First-principles data

Q: What does r²SCAN give for an H atom (neighbours Ga at 1.57 Å (which has 3 O); nearest O at 2.66 and 2.69 Å) at an O vacancy holding one H (charge +1; as H on metal; the missing O was bonded to 1 In and 2 Ga; nearest metals Ga at 1.9 Å, In at 2.3 Å, Ga at 2.8 Å, In at 3.5 Å and In at 3.6 Å) in amorphous InGaO_x (In/Ga = 1/1) (remark: such values missed their lab check, which had only other elements; a learned potential made the glass)?
A: The quadrupole coupling C_Q of ²H is 0.078 MHz and the field-gradient asymmetry η is 0.05.

Task: estimate the LAK on r2SCAN geometries result for an H atom (neighbours Ga at 1.51 Å (which has 3 O); nearest O at 2.29 and 2.63 Å) at an O vacancy holding one H (charge +1; as H on metal; the missing O was bonded to 3 Ga; nearest metals Ga at 1.6 Å, Ga at 2.8 Å, Ga at 3.0 Å, Ga at 3.1 Å and Ga at 3.3 Å) in amorphous Ga$_2$O$_3$ (a-Ga$_2$O$_3$) (remark: such values missed their lab check, which had only other elements; a learned potential made the glass).
Answer: quadrupole coupling C_Q of ²H 0.096 MHz and field-gradient asymmetry η 0.07

Task: estimate the LAK on r2SCAN geometries result for an H atom (neighbours In at 1.80 Å (which has 5 O), In at 2.03 Å (5 O); nearest O at 2.66 and 2.69 Å) at an O vacancy holding one H (charge -1; as H on metal; the missing O was bonded to 2 In and 2 Ga; nearest metals In at 1.9 Å, Ga at 2.1 Å, In at 2.2 Å, Ga at 2.3 Å and Ga at 3.4 Å) in amorphous InGaO_x (In/Ga = 2/1) (remark: such values missed their lab check, which had only other elements; a learned potential made the glass; it may ionize in a larger cell; metals trap two of the electrons, and in HSE06 such forms are almost never as stable as charge +1; includes a lasting rearrangement of the glass).
Answer: quadrupole coupling C_Q of ²H 0.078 MHz and field-gradient asymmetry η 0.07

Q: What does r²SCAN give for an H atom (of a hydroxyl; nearest O at 0.982 and 1.91 Å; its O has Zn at 2.07 Å (which has 4 O), Zn at 2.10 Å (4 O), In at 2.20 Å (5 O)) at interstitial H (charge -1; as a hydroxyl; nearest metals Zn at 2.3 Å, Zn at 2.3 Å, Zn at 2.6 Å, In at 2.6 Å and In at 2.6 Å) in amorphous InZnO_x (In/Zn = 1/5) (remark: such values missed their lab check, which had only other elements; a learned potential made the glass; metals trap two of the electrons, and in HSE06 such forms are almost never as stable as charge +1)?
A: The quadrupole coupling C_Q of ²H is 0.244 MHz and the field-gradient asymmetry η is 0.03.

Task: estimate the HSE06 on r2SCAN geometries result for an H atom (of a hydroxyl; nearest O at 0.987 and 1.74 Å; its O has In at 2.12 Å (which has 5 O), Zn at 2.17 Å (4 O), In at 2.35 Å (6 O)) at interstitial H (charge -1; as a hydroxyl; nearest metals In at 2.3 Å, Zn at 2.4 Å, In at 2.5 Å, In at 2.7 Å and In at 2.9 Å) in amorphous In-Ga-Zn oxide (In:Ga:Zn = 10:1:1) (remark: such values missed their lab check, which had only other elements; a learned potential made the glass; it may ionize in a larger cell; metals trap two of the electrons, and in HSE06 such forms are almost never as stable as charge +1; includes a lasting rearrangement of the glass).
Answer: quadrupole coupling C_Q of ²H 0.226 MHz and field-gradient asymmetry η 0.01

Q: What does HSE06 on r2SCAN geometries give for an H atom (of a hydroxyl; nearest O at 0.978 and 1.75 Å; its O has Zn at 1.99 Å (which has 4 O), In at 2.22 Å (4 O), Zn at 2.42 Å (5 O)) at interstitial H (charge -1; as a hydroxyl; nearest metals Zn at 2.5 Å, In at 2.5 Å, Zn at 2.6 Å, In at 2.7 Å and Zn at 2.7 Å) in amorphous InZnO_x (In/Zn = 1/3) (remark: such values missed their lab check, which had only other elements; a learned potential made the glass; it may ionize in a larger cell; metals trap two of the electrons, and in HSE06 such forms are almost never as stable as charge +1)?
A: The quadrupole coupling C_Q of ²H is 0.249 MHz and the field-gradient asymmetry η is 0.03.

Q: What does r²SCAN give for an H atom (neighbours In at 1.72 Å (which has 3 O), Ga at 2.01 Å (3 O); nearest O at 2.48 and 2.67 Å) at an O vacancy holding two H (charge 0; as two H on metals; the missing O was bonded to 2 In and 1 Ga; nearest metals Ga at 1.8 Å, In at 2.1 Å, In at 2.5 Å, Ga at 3.0 Å and Zn at 3.0 Å) in amorphous In-Ga-Zn oxide (In:Ga:Zn = 2:3:1) (remark: such values missed their lab check, which had only other elements; a learned potential made the glass)?
A: The quadrupole coupling C_Q of ²H is 0.078 MHz and the field-gradient asymmetry η is 0.10.